First-principles data

bare (0001) surface of α-Al2O3, surface Al atom (bonded to 3 O, and to O of the adsorbate; 0.3 Å above the adsorbate-free surface's top heavy atom; one of 3 alike) beside intact adsorbed Ti(OMe)4, adsorbate coverage of 0.73 per nm²
functional: r²SCAN on r²SCAN+rVV10 geometries
initial-state Bader charge of Al (no core hole): 2.48 e
Q_Bader of Al (final state, incl. core-hole charge): 2.96 e
full span of initial-state Al 2p3/2 XPS shifts within the set of like atoms (highest − lowest): 0.08 eV

wurtzite AlN [P6_3mc, No. 186], Zr–Sc complex (Zr_Al–Sc_Al), in the q = +1 charge state
functional: r2SCAN
Bader charge on a single Al atom at 6.1 Å from the defect centre: 2.40 e